| formula | space group | case | functional | theoretical energy band gap [eV] | lab value |
|---|---|---|---|---|---|
| La5Ag | P4/mmm | +3% biaxial strain in the (110) plane | vdW-DF-cx | 0.00 | - |
| Au2AgSn2 | P-3m1, #164 | - | HSE06 | 0.00 | - |
| SrLa2S2F4 | I4/mmm | - | rMGGAC | 2.45 | - |
| InGa3P2As2 | P3m1, #156 | - | vdW-DF2 | 0.00 | - |
| PtAl7 | P2/m, #10 | - | HSE06 | 0.00 | - |
| Zr2TiNbGe2 | P-4m2, #115 | - | HISS | 0.00 | - |
| ZrTi3S7Se | P3m1, #156 | - | r2SCAN+rVV10 | 0.00 | - |
| Sn5GeSiC | Pm, #6 | - | HSE06 | 0.00 | - |
| SrHfO3 | R-3 | +2% biaxial strain in the (0001) plane, other dimensions held | TPSSh | 5.47 | unstrained SrHfO3 (cubic perovskite, Pm-3m): band gap 6.1 eV |
| TaIrSi | F-43m | - | HSE06 | 1.46 | - |
| Hg2At3Br | Cm, #8 | - | HSE06+D3(BJ) | 2.19 | - |
| Hf2SnPtSe8 | P2/m, #10 | +1.2% strain applied along the [100] axis | SCAN+rVV10 | 0.00 | - |